DFT results

[r²SCAN+rVV10] Sn2SrSe3 (Immm): closest Sn–Se contact distance = 3.02 Å, closest Sr–Se contact distance = 3.04 Å
[r2SCAN] CaYZn4 (Immm): unscreened plasma frequency = 4.68 eV, vF,rms = 5.93 ×10⁵ m/s, figure of merit ρ0λ = 14.4 ×10⁻¹⁶ Ω m², plasma frequency along the direction where it is lowest = 4.19 eV, maximum Drude plasma frequency = 5.06 eV, resistivity × MFP along the best axis = 12.3 ×10⁻¹⁶ Ω m²